Calculated properties

Crystal	System	Theory	Remark	Result
free-standing (010) slab of polar orthorhombic (Pca21) HfO₂ with 6 cation layers	unpassivated film, in-plane lattice biaxially strained by +1.5%, c is the polar axis	r2SCAN+rVV10	not checked against measurements; it may have no barrier to the lower form; only metastable	surface energy per unit area (mean of both faces, relative to the equally strained crystal) 2.24 J m-2; total energy referenced to the zero-strain bulk monoclinic phase (space group P21/c) 696.0 meV per cation; energy relative to the most stable structure found for this film 29 meV per cation; absolute vacuum-level difference between the two surfaces 0.00 eV
a free-standing (110) film of 7 cation layers cut from tetragonal (P42/nmc) ZrO2	indexed on a 3.6 × 3.6 × 5.2 Å cell, bare	PBEsol on r2SCAN+rVV10 geometries	not checked against measurements; it may have no barrier to the lower form; only metastable	surface energy per unit area (mean of both faces) 1.78 J m-2; relative energy ΔE referenced to monoclinic P21/c bulk 497.7 meV per cation; absolute vacuum-level difference between the two surfaces 0.01 eV